Calculated properties

BEEF-vdW gives PdIr3Ge2 (P-6m2) a density of states within about 0.2 eV of the Fermi level of 0.487 states/eV per atom. hybrid DFT (HSE06) gives Fe$_3$GaAl$_2$ (P4/mmm, no. 123) (remark: doubtful) a density of states within about 0.2 eV of the Fermi level of 0.166 states/eV per atom and a spin polarisation near the Fermi level of 19.65 %. DFT (PBEsol) gives In$_3$BN$_2$P$_2$ (P3m1, no. 156) (at 3 GPa) a density of states within about 0.2 eV of the Fermi level of 0.112 states/eV per atom. DFT (PBEsol) gives FePd$_4$In$_5$ (P4/mmm, no. 123) a density of states within about 0.2 eV of the Fermi level of 0.589 states/eV per atom, a spin polarisation near the Fermi level of -41.83 %, a largest spin moment on one atom of 1.969 μB, a magnetocrystalline anisotropy (positive for an easy axis) of -0.012 meV/atom, a magnetocrystalline anisotropy per volume (positive for an easy axis) of -0.111 MJ/m³ and an orbital moment of the most magnetic element of 0.099 μB. DFT (r2SCAN) predicts that MgY3Sn2 (P4/mmm) has a density of states within about 0.2 eV of the Fermi level of 0.671 states/eV per atom. WC gives A15 V$_3$Pd (Pm$\bar{3}$n, no. 223) (+1.5% uniaxial strain along [111]) a density of states within about 0.2 eV of the Fermi level of 1.616 states/eV per atom. DFT (r2SCAN) gives PdTe5 (C2/m) (-2% biaxial strain in the (001) plane) a density of states within about 0.2 eV of the Fermi level of 0.175 states/eV per atom, an energy relative to the unstrained cell of 3.881 meV/atom and a mean in-plane stress, positive in tension of -1.076 GPa. GFN1-xTB (tight binding) predicts that Ge$_3$Si$_6$C (R3m, no. 160) has a density of states within about 0.2 eV of the Fermi level of 0.089 states/eV per atom. PBEsol+SOC predicts that ZrPo (P63/mmc) has a density of states within about 0.2 eV of the Fermi level of 0.329 states/eV per atom. LAK gives W$_2$RuPt (Pmmm, no. 47) a density of states within about 0.2 eV of the Fermi level of 0.470 states/eV per atom and a mean Fermi velocity of 5.741 10⁵ m/s. BEEF-vdW predicts that V3WCN2 (Imm2) has a density of states within about 0.2 eV of the Fermi level of 0.598 states/eV per atom. TM predicts that Cu$_3$SbS$_4$ (P$\bar{4}$3m, no. 215) has a density of states within about 0.2 eV of the Fermi level of 0.243 states/eV per atom.